ZrNb2Ru5B2 in Cmmm, orthorhombic by r²SCAN → reflectance (450 nm) 57 %, reflectance (550 nm) 57 %, reflectance (633 nm) 58 %, reflectance (650 nm) 58 %
Ba2RhIn in Amm2, orthorhombic by r²SCAN → width of hyperbolic range 0.00 eV, mean interband ε2 from 800 to 2500 nm 25
Ba2ZrWO6 in I4/mmm, tetragonal by r2SCAN+U → quadrupole coupling size (Zr) 11.8 MHz, highest NQR line (Zr) 3.53 MHz, field gradient Vzz (W) -16.2 ×10²¹ V/m², field gradient's asymmetry (W) 0.00
Ti4CoNi in P4/mmm, tetragonal by r²SCAN → elastic constant (C11) 255 GPa, elastic constant (C12) 82.6 GPa, elastic constant (C13) 109 GPa, elastic constant (C33) 206 GPa, elastic constant (C44) 79.9 GPa, elastic constant (C66) 66.3 GPa
Pd3Zn2Al in Cmmm by r²SCAN → mean Bader charge (Pd) -0.94 e, mean Bader charge (Zn) 0.46 e, mean Bader charge (Al) 1.89 e
Cs4Pa3UO12 in Im-3m, cubic by r²SCAN → magnetisation 0.034 T
Ca2BiNbO6 in Cmc21 by r²SCAN → shear modulus 27.2 GPa, Young's modulus 71.2 GPa, Poisson ratio 0.31, density 5.15 g/cm³, hydrostatic bulk modulus 56.2 GPa, universal anisotropy index 2.4
Y(NH3)(BH4)3 (monoammine yttrium borohydride) in Cmc2_1, orthorhombic by r2SCAN+rVV10 shifted to the HSE06 gap → refractive index at long wavelengths 1.66, electronic permittivity 2.76, refractive index at 589 nm 1.69, birefringence at long wavelengths 0.026, birefringence at 589 nm 0.029, Abbe number 40
FeCo3Sb12 in R-3 by r²SCAN → states at the Fermi level 0.005 per eV per atom
Cs3AsBr6 in P2_1/c, monoclinic by r2SCAN+rVV10 → field gradient Vzz (As) 0.85 ×10²¹ V/m², field gradient's asymmetry (As) 0.85, quadrupole coupling size (As) 6.36 MHz, highest NQR line (As) 3.55 MHz
Sr5AgO6 in C2/m, monoclinic by HSE → theoretical band gap 1.50 eV
Ta6NbIr in Cmmm, orthorhombic by r²SCAN → elastic constant (C11) 322 GPa, elastic constant (C12) 169 GPa, elastic constant (C13) 171 GPa, elastic constant (C22) 308 GPa, elastic constant (C23) 195 GPa, elastic constant (C33) 277 GPa